Calculated properties

BaBi₄Mg₅ (P3̄m1) was studied in DFT-r2SCAN, where its incompressibility equals 38 GPa.